Task: estimate the DFT-PBEsol result for tetragonal Zr$_{2}$Nb$_{5}$Zn intermetallic (P4/mmm, No. 123).
Answer: logarithmic mean energy of the phonons that couple 13.7 meV, London penetration depth without defects 54 nm, coherence length without defects 27 nm, spread of the superconducting gap over the Fermi surface 32 % and product of λ and the phonons' mean square energy 279 meV²

Q: What does DFT-r2SCAN give for tetragonal cobalt iridium beryllium boride CoIrBeB$_{2}$ (P4/nmm, No. 129)?
A: The volume is 9.0 Å³/atom.